First-principles data

Calculations on CsRbBr₄ [C2/m] with Hartree-Fock (remark: doubtful: it includes the strain energy of another functional's geometry) yield a ΔE_mix vs. C2/m CsBr₂ and C2/m RbBr₂ of 1.536 meV/atom.